Crystal  Space group  Case  Theory  Remark  Result  experiment
Ca2InN  #11  O-on-N substitution, 1-in-8 replacement  DFT-LDA  doubtful: it includes the strain energy of another functional's geometry  substitution energy -4.25 eV  -
FeSi-type OsSi  -  -  SevenNet-0+D3(BJ) (machine-learned potential)  -  energy of formation -0.54 eV per atom  formation enthalpy -65.2 kJ/mol (298 K)
YInAl2O6  #155  -  DFT (PBEsol)  -  mean electron mass 0.33 electron masses  -
HfZrO4  #88  -  DFT (PBE)  -  calculated widest gap near the Fermi level 4.245 eV; calculated gap between filled and empty levels 4.245 eV  -
LiB2C4  #65  neutral C-on-B antisite, 28-atom simulation cell, with respect to the elemental phases  PBE+D3(BJ)  doubtful: it includes the strain energy of another functional's geometry  defect formation energy -1.40 eV  -
AuGaTe2  #156  -  DFT-LDA  without LO-TO splitting  top optical phonon 210 cm⁻¹  -
PtTe  #166  (11-20) slab, 5.9 Å thick film  DFT (PBE)  -  work function 4.56 eV  -
HfNi4P2  P42/mnm  -  revTPSS  doubtful: it includes the strain energy of another functional's geometry  energy of formation -0.83 eV per atom  -